rSCAN gives a two-dimensional (2D) nanosheet of BiSbSe₃ (remark: doubtful) a VBM depth below vacuum of 5.99 eV.
PBEsol+SOC gives a two-dimensional (2D) nanosheet of AuBr a VBM depth below vacuum of 5.79 eV.
DFT-PBE gives a two-dimensional (2D) nanosheet of InTe a VBM depth below vacuum of 5.27 eV.
HSE06@PBE predicts that a sheet of PtPdSe2S2 (+1.5% uniaxial strain along a shortest lattice vector) (remark: doubtful) has a VBM depth below vacuum of 6.39 eV.
DFT (r2SCAN) gives a two-dimensional (2D) nanosheet of GeSb₂S₂Te₂ (-0.8% equibiaxial in-plane strain) (remark: doubtful) a VBM depth below vacuum of 6.39 eV.
HSE06@PBE gives a sheet of Hf2PtS5Se (remark: doubtful) a VBM depth below vacuum of 6.50 eV.
rSCAN predicts that a two-dimensional (2D) nanosheet of Si₃C₅ (remark: doubtful) has a VBM depth below vacuum of 5.04 eV.
LAK predicts that a sheet of Sb2S3 has a VBM depth below vacuum of 5.64 eV.
DFT (LDA) gives a two-dimensional (2D) nanosheet of Sb₂Ge₃O₉ (+1.5% in-plane uniaxial strain perpendicular to the shortest lattice vector) a VBM depth below vacuum of 6.64 eV.
revPBE predicts that a two-dimensional (2D) nanosheet of InBi₂Sb₃S₉ (remark: doubtful) has a VBM depth below vacuum of 5.67 eV.
HSE03 gives a two-dimensional (2D) nanosheet of InSbSTe₂ (lattice parameters set to BiSbSTe₂ values) (remark: doubtful) a VBM depth below vacuum of 5.99 eV.
DFT-PBEsol gives a two-dimensional (2D) nanosheet of AlGaO₃ (remark: doubtful) a VBM depth below vacuum of 8.49 eV.
DFT (LDA) gives a sheet of BiSb3S6 a VBM depth below vacuum of 5.98 eV.
PW91 predicts that a two-dimensional (2D) nanosheet of BiSnSbTe₄ has a VBM depth below vacuum of 5.15 eV.
r2SCAN+rVV10 predicts that a two-dimensional (2D) nanosheet of GaTe (+1% equibiaxial in-plane strain) has a VBM depth below vacuum of 5.50 eV.
DFT-PBEsol predicts that a sheet of SnSSe (remark: doubtful) has a VBM depth below vacuum of 5.88 eV.